Formula; Case; Functional; Remark; Activation energy from the adsorbed reactant [eV]
the reaction cyclo[C(CH(CH3)2)CHCHC(CH3)(O)CHCH]* → cymene* + O* on Ru(10-11); cymene: p-cymene; optB88-vdW//rev-vdW-DF2; the same calculation in rev-vdW-DF2 missed its lab check; 0.41